{"compound": "ordered Zr₀.₅Ti₀.₅Te₂Br₂", "space_group": "C2", "method": "MACE-MPA-0+D3(BJ) (machine-learned potential)", "Hill shear modulus [GPa]": 12.81, "Young's modulus (Voigt–Reuss–Hill average) [GPa]": 32.50, "Poisson's ratio (Hill)": 0.268}
{"compound": "Ag2GaBTe4", "space_group": "I-4", "method": "PET-OMAD-S+D3(BJ) (machine-learned potential)", "Hill shear modulus [GPa]": 18.30, "Young's modulus (Voigt–Reuss–Hill average) [GPa]": 49.89, "C11 [GPa]": 83.00, "C12 [GPa]": 53.50, "C13 [GPa]": 51.78, "C33 [GPa]": 69.50}
{"compound": "CdCN2", "space_group": "R-3m", "method": "DFT (r2SCAN)", "Hill shear modulus [GPa]": 23.52, "Young's modulus (Voigt–Reuss–Hill average) [GPa]": 65.38, "C11 [GPa]": 121.9, "C12 [GPa]": 62.04, "C13 [GPa]": 81.50, "C33 [GPa]": 269.8}
{"compound": "Cs4Cd2SeS3", "space_group": "Cm", "method": "DFT (PBEsol)", "Hill shear modulus [GPa]": 6.77, "Young's modulus (Voigt–Reuss–Hill average) [GPa]": 18.36, "maximum zone-centre vibrational frequency of the computational cell [cm⁻¹]": 267.6, "excess enthalpy over a mechanical mixture of Ibam Cs₂CdS₂ and Ibam Cs₂CdSe₂ [meV/atom]": 1.659, "Poisson's ratio (Hill)": 0.355, "aggregate compressional wave velocity VP [km/s]": 2.600}